monoclinic hafnia [P2$_{1}$/c], niobium atom occupying a hafnium lattice site neighboring an oxygen vacancy (NbHf–VO), O site type: 3 × Hf at mean 2.08 Å, spin polarization 0 μB at q = +3 and 1 μB at q = +2 / DD-r²SCAN (remark: the pair isn't bound at some charges) / trap level E$_{t}$ − E$_{v}$ (+2/+3) 3.44 eV / trap depth E$_{c}$ − E$_{t}$ (+2/+3) 3.14 eV